Simulation summary

formula, system, method, remark, relative contribution of the named vibration to the band [%]
(0001)-oriented β-Si₃N₄ with 6.0 NH₂ and 6.0 NH surface species per nm², "band of the bend of NH bonded to two Si (the lower in wavenumber of 2 such; one mode per cell) at the reacting site before the step N-HfCl(NH2)2* + NH3 → N-Hf(NH2)3* + HCl (earlier: HfCl4 binds at N-H and loses Cl as HCl, then NH3 replaces the grafted group's Cl with NH2, releasing HCl (twice)), 1.5 nm² supercell", r2SCAN+rVV10, "less sure, as it couples to atoms that were held", 46
α-cristobalite SiO2(101) with 4.9 single silanols per nm², "band of the bend of OH bonded to Hf and Si (mixed with the Si-O stretch of OH bonded to Si; bend of OH bonded to Si; the higher in wavenumber of 2 such; 2 modes per cell) at the reacting site before the step Hf-O-H* + ZnEt2 → Hf-O-ZnEt* + C2H6 (earlier: HfCl4 binds at O-H and loses Cl as HCl, then H2O replaces the grafted group's Cl with OH, releasing HCl (three times)), 1.6 nm² cell", r2SCAN+rVV10, -, 36